First-principles data

orthorhombic AgCrF₄ in Cmmm by r2SCAN+U → energy above the convex hull 62 meV atom⁻¹, density 4.60 g/cm^3
SrPdAs2 in Cmcm by r²SCAN → Drude plasma frequency 4.48 eV, rms electron group velocity at EF 7.57 ×10⁵ m/s, electrical resistivity times electron MFP 19.7 ×10⁻¹⁶ Ω m², ωp,min 2.47 eV, plasma frequency along the direction where it is highest 5.76 eV, best-axis ρλ 13.5 ×10⁻¹⁶ Ω m²
Th4PSe4 in C2/m by r2SCAN+rVV10 → DOS at EF with SOC 0.41 per eV per atom
orthorhombic CaAuZn₂Al in Imm2 by r²SCAN → Au 5d orbital occupancy per atom 9.7, Au 5d-band center vs. EF (occupied states) -5.20 eV, Zn 3d orbital occupancy per atom 10, Zn 3d-band center vs. EF (occupied states) -7.52 eV, Al 3p orbital occupancy per atom 3.1, Al 3p-band center vs. EF (occupied states) -3.01 eV
orthorhombic SrPdZn₂Al in Imm2 by r²SCAN → interband contribution to ε2 at 0.5 eV 72, interband contribution to ε2 at 0.75 eV 51, interband contribution to ε2 at 1 eV 46, interband contribution to ε2 at 1.25 eV 34, interband contribution to ε2 at 1.5 eV 28, interband contribution to ε2 at 2 eV 13
monoclinic Pt₂GeO₆ in C2/m by r2SCAN+rVV10 → electron effective mass along an axis tilted 30 degrees from [101] 0.60 mₑ, me*[010] 1.2 mₑ, electron effective mass along an axis tilted 11 degrees from [101̄] 1.8 mₑ
ZnAl2S4 in P-42m by r2SCAN + spin-orbit coupling → VB spin splitting 0.00 meV, conduction-electron spin splitting 2 meV
C18H21N in P-1 by r2SCAN+rVV10 shifted to the HSE06 gap → photon energy at which the direct absorption coefficient reaches 1 μm⁻¹ 5.34 eV, calculated offset of the absorption onset above the band gap 0.05 eV, photon energy at which the direct absorption coefficient reaches 10 μm⁻¹ 5.35 eV, optical absorption coefficient for vertical transitions at a wavelength of 589 nm 0.00 per μm, ideal solar cell efficiency for a 0.5 μm thick absorber with direct absorption only 0.0 %
tetragonal CaAgInF₆ in P4₂nm by HSE → calculated direct band gap 4.21 eV, calculated Eg^SOC 3.95 eV
orthorhombic Zr₃Rh₅ in Cmcm by r²SCAN → interband contribution to ε2 at 3 eV 22, interband contribution to ε2 at 5 eV 14
rhombohedral Sr₃V(BO₃)₃ in R3̄ by r2SCAN+U → Sr-site Vzz -5.37 ×10²¹ V/m², asymmetry parameter η of the Sr EFG tensor 0.30, magnitude of the Sr quadrupole coupling constant 39.6 MHz, highest nuclear quadrupole resonance frequency of strontium 6.55 MHz, B-site Vzz 2.72 ×10²¹ V/m², asymmetry parameter η of the B EFG tensor 0.17
cubic LaMgCuAg in F4̄3m by r²SCAN → calculated band-gap energy 0.00 eV